Computed values

N_3≡Mg configuration, Mg substituting for the dangling-bond Ga, near the interface of Si3N4 on the polar Al0.25Ga0.75N faces, 0.6 Å into the Al0.25Ga0.75N from interface 1, the metal face, (0001), of Al0.25Ga0.75N against Si3N4 by HSE06 (remark: one site in one model; a metastable level; this method missed its lab check) -> transition level above valence band of Al0.25Ga0.75N (0/-1) 3.70 eV
interstitial H at the interfaces of SiO2 on both polar surfaces of Al0.25Ga0.75N, 1.5 Å into the amorphous SiO2 from interface 1, the metal face, (0001), of Al0.25Ga0.75N against SiO2, bonded to 1 N at charge +1, bonded to 1 Al at charge -1 by r2SCAN (remark: one site in one model; its depth differs with its charge; the same calculation in HSE06 missed its lab check) -> transition level above valence band of Al0.25Ga0.75N (+1/-1) 1.88 eV
oxygen-vacancy–hydrogen complex near the interface of Al2O3-capped Al0.25Ga0.75N(0001), 0.8 Å into the amorphous Al2O3 from interface 1, the Ga face, (0001), of Al0.25Ga0.75N against Al2O3 by HSE06 (remark: one site in one model; the passivant doesn't stay bonded at the defect; a nearby site is lower; a lower state of another sort isn't counted; this method missed its lab check) -> transition level above valence band of Al0.25Ga0.75N (+3/+1) 1.41 eV
a Ga vacancy near the interface of pseudomorphic Al0.25Ga0.75N on GaN(0001), 3.5 Å into the Al0.25Ga0.75N from interface 2, the N face, (000-1), of GaN against Al0.25Ga0.75N, at a site bonded to 4 N by HSE06 (remark: one site in one model; this method missed its lab check) -> transition level above valence band of Al0.25Ga0.75N (-1/-2) 1.94 eV, transition level below conduction band of Al0.25Ga0.75N (-1/-2) 1.77 eV, transition level above valence band of GaN (-2/-3) 2.11 eV, transition level below conduction band of GaN (-2/-3) 1.10 eV, transition level above valence band of Al0.25Ga0.75N (-2/-3) 2.36 eV, transition level below conduction band of Al0.25Ga0.75N (-2/-3) 1.36 eV